formula & symmetry & method & result \\
\hline
tetragonal YZrBi & P4/nmm, No. 129 & r2SCAN+rVV10 & plasma frequency 3.25 eV; rms Fermi velocity 3.66 ×10⁵ m/s; resistivity times mean free path 19.4 ×10⁻¹⁶ Ω m²; lowest plasma frequency 1.82 eV; highest plasma frequency 3.77 eV; resistivity times mean free path along best axis 14.8 ×10⁻¹⁶ Ω m² \\
tetragonal MgPd7Sb2As2 & I4/mmm, No. 139 & DFT (r2SCAN) & plasma frequency 4.21 eV; rms Fermi velocity 5.54 ×10⁵ m/s; resistivity times mean free path 17.0 ×10⁻¹⁶ Ω m²; lowest plasma frequency 3.29 eV; highest plasma frequency 4.59 eV; resistivity times mean free path along best axis 14.6 ×10⁻¹⁶ Ω m² \\
cubic GaTi2S4 & Fd-3m, No. 227 & DFT (r2SCAN) & plasma frequency 1.08 eV; rms Fermi velocity 2.52 ×10⁵ m/s; resistivity times mean free path 107 ×10⁻¹⁶ Ω m² \\
monoclinic GaSi2Te6 & C2/c, No. 15 & r2SCAN+rVV10 & plasma frequency 1.27 eV; rms Fermi velocity 2.21 ×10⁵ m/s; resistivity times mean free path 71.3 ×10⁻¹⁶ Ω m²; lowest plasma frequency 0.90 eV; highest plasma frequency 1.59 eV; resistivity times mean free path along best axis 47.9 ×10⁻¹⁶ Ω m² \\
tetragonal YPd9In2 & P4/mmm, No. 123 & DFT (r2SCAN) & plasma frequency 3.92 eV; rms Fermi velocity 3.74 ×10⁵ m/s; resistivity times mean free path 14.3 ×10⁻¹⁶ Ω m²; lowest plasma frequency 3.12 eV; highest plasma frequency 4.26 eV; resistivity times mean free path along best axis 12.8 ×10⁻¹⁶ Ω m² \\
orthorhombic PtGa2Al & Cmcm, No. 63 & DFT (r2SCAN) & plasma frequency 5.38 eV; rms Fermi velocity 8.36 ×10⁵ m/s; resistivity times mean free path 15.3 ×10⁻¹⁶ Ω m²; lowest plasma frequency 4.69 eV; highest plasma frequency 6.19 eV; resistivity times mean free path along best axis 12.0 ×10⁻¹⁶ Ω m² \\
rhombohedral ScAg6Zn8 & R-3, No. 148 & DFT (r2SCAN) & plasma frequency 4.79 eV; rms Fermi velocity 6.91 ×10⁵ m/s; resistivity times mean free path 16.0 ×10⁻¹⁶ Ω m²; lowest plasma frequency 4.36 eV; highest plasma frequency 5.55 eV; resistivity times mean free path along best axis 12.5 ×10⁻¹⁶ Ω m² \\
tetragonal Sc2Mg2PdPt2Zn & P-4m2, No. 115 & DFT (r2SCAN) & plasma frequency 5.46 eV; rms Fermi velocity 6.21 ×10⁵ m/s; resistivity times mean free path 10.8 ×10⁻¹⁶ Ω m²; lowest plasma frequency 5.42 eV; highest plasma frequency 5.53 eV; resistivity times mean free path along best axis 10.4 ×10⁻¹⁶ Ω m² \\
cubic NaCeIrH6 & F-43m, No. 216 & DFT (r2SCAN) & plasma frequency 1.23 eV; rms Fermi velocity 1.28 ×10⁵ m/s; resistivity times mean free path 53.8 ×10⁻¹⁶ Ω m² \\
orthorhombic Sc5In2Bi2 & Cmce, No. 64 & r2SCAN+rVV10 & plasma frequency 1.22 eV; rms Fermi velocity 1.53 ×10⁵ m/s; resistivity times mean free path 58.0 ×10⁻¹⁶ Ω m²; lowest plasma frequency 0.80 eV; highest plasma frequency 1.44 eV; resistivity times mean free path along best axis 41.8 ×10⁻¹⁶ Ω m² \\
BaMgAu4In2 & R-3m & DFT (r2SCAN) & plasma frequency 5.43 eV; rms Fermi velocity 7.99 ×10⁵ m/s; resistivity times mean free path 14.6 ×10⁻¹⁶ Ω m²; lowest plasma frequency 2.70 eV; highest plasma frequency 6.37 eV; resistivity times mean free path along best axis 11.1 ×10⁻¹⁶ Ω m² \\
orthorhombic LaMg2Ga & Cmcm, No. 63 & DFT (r2SCAN) & plasma frequency 1.84 eV; rms Fermi velocity 3.43 ×10⁵ m/s; resistivity times mean free path 54.1 ×10⁻¹⁶ Ω m²; lowest plasma frequency 1.75 eV; highest plasma frequency 1.94 eV; resistivity times mean free path along best axis 49.6 ×10⁻¹⁶ Ω m² \\